Simulation summary

[r²SCAN+rVV10//rev-vdW-DF2] the reaction NHN* → NH* + N* on Ru(10-11) (remark: the same calculation in rev-vdW-DF2 missed its lab check): intrinsic activation energy of the surface step, from the adsorbed reactant = 0.53 eV
[r²SCAN+rVV10//rev-vdW-DF2] H-transfer step from adsorbed MoO(OH)Cl2 to the Mo(111) surface, MoO(OH)Cl2* → MoO2Cl2* + H* (remark: the same calculation in rev-vdW-DF2 missed its lab check): intrinsic activation energy of the surface step, from the adsorbed reactant = 1.02 eV
[optB88-vdW//rev-vdW-DF2] SiCl3CH3* → CH3* + SiCl3* on hex. MoSi2(10-11) (Si-term.) (remark: the same calculation in rev-vdW-DF2 missed its lab check): intrinsic activation energy of the surface step, from the adsorbed reactant = 2.16 eV, transition-state energy referenced to the vapour-phase reactant = 1.58 eV
[r²SCAN+rVV10//rev-vdW-DF2] cleavage of hydrogen from surface-bound HN(CH3)2, with N(CH3)2 and H both staying adsorbed, on Mo5Si3(110) terminated by silicon (remark: the same calculation in rev-vdW-DF2 missed its lab check): intrinsic activation energy of the surface step, from the adsorbed reactant = 0.86 eV, transition-state energy referenced to the vapour-phase reactant = -0.32 eV
[RPBE//rev-vdW-DF2] reaction cyclo[C(CH2CH3)(Si)CHCHCHCH]* → (EtCp)* + Si* on Ru/Si-terminated CsCl-type RuSi(110): intrinsic activation energy of the surface step, from the adsorbed reactant = 0.52 eV
[rev-vdW-DF2] reaction C6H6* → CHCHCHCHCHCH* on Rh(111) (remark: this method missed its lab check): intrinsic activation energy of the surface step, from the adsorbed reactant = 1.46 eV, transition-state energy referenced to the vapour-phase reactant = -0.93 eV
[r²SCAN+rVV10//rev-vdW-DF2] cleavage of hydrogen from surface-bound C2H5, with CH3CH and H both staying adsorbed, on TaSi2(10-12) terminated by silicon (remark: the same calculation in rev-vdW-DF2 missed its lab check): intrinsic activation energy of the surface step, from the adsorbed reactant = 0.86 eV
[rev-vdW-DF2] the reaction CH2CHCHC* → CHCHCHC* + H* on N/Ti-terminated TiN(100) (remark: this method missed its lab check): intrinsic activation energy of the surface step, from the adsorbed reactant = 1.26 eV
[rev-vdW-DF2] H–P bond scission of PH* to H* + P* over the Al/Ir termination of IrAl(110) (remark: this method missed its lab check; the saddle is mainly another motion than the bond's breaking): intrinsic activation energy of the surface step, from the adsorbed reactant = 0.51 eV
[r²SCAN+rVV10//rev-vdW-DF2] the reaction chain-C6* → CCCC* + C2* on Ir(211), chain-C6: a chain of bare carbon atoms (remark: the same calculation in rev-vdW-DF2 missed its lab check): intrinsic activation energy of the surface step, from the adsorbed reactant = 1.44 eV
[optB88-vdW//rev-vdW-DF2] the reaction MoONCl3* → MoOCl3* + N* on Mo/N-terminated β-Mo2N(001) (remark: the same calculation in rev-vdW-DF2 missed its lab check; the saddle has no imaginary mode on a rigid slab; the program warned about an electronic state): intrinsic activation energy of the surface step, from the adsorbed reactant = 1.55 eV
[optB88-vdW//rev-vdW-DF2] RuCl(CO)3(a) → RuCl(CO)2(a) + CO(a) at the Al-terminated RuAl(100) surface (remark: the same calculation in rev-vdW-DF2 missed its lab check; the saddle has no imaginary mode on a rigid slab): intrinsic activation energy of the surface step, from the adsorbed reactant = 0.53 eV
[RPBE//rev-vdW-DF2] reaction CN* → C* + N* on Si-terminated C54-TiSi2(111) (remark: the surface itself rearranges): intrinsic activation energy of the surface step, from the adsorbed reactant = 1.05 eV
[optB88-vdW//rev-vdW-DF2] CH3C(CH3)(O)NC(CH3)N(ads) → CH3C(CH3)O(ads) + CH3C(N)N(ads) on Cu(111) (remark: the same calculation in rev-vdW-DF2 missed its lab check; the top lies below the separated reactants or products): intrinsic activation energy of the surface step, from the adsorbed reactant = 0.96 eV
[rev-vdW-DF2] SiI2CH2CHCH2(a) → CH2CHCH2(a) + SiI2(a) at the Si-terminated CoSi2(111) surface (remark: this method missed its lab check): intrinsic activation energy of the surface step, from the adsorbed reactant = 0.62 eV
[optB88-vdW//rev-vdW-DF2] CHOH_ad → COH_ad + H_ad on RhSi(011) (MnP-type, Si-terminated, axes b < a < c) (remark: the same calculation in rev-vdW-DF2 missed its lab check): intrinsic activation energy of the surface step, from the adsorbed reactant = 1.48 eV